Computed values

cubic RuSi (ruthenium silicide) in #221, 0.2 at.% excess Ru by PBEsol + dilute-defect thermodynamics (remark: the same calculation in r2SCAN missed its lab check on diffusion in compounds; a lower path may exist) -> E_a = E_f + E_m for diffusion by the Ru interstitial mechanism at 300 °C, effective value 7.93 eV, E_a = E_f + E_m for diffusion by the Si interstitial mechanism at 300 °C, effective value 7.51 eV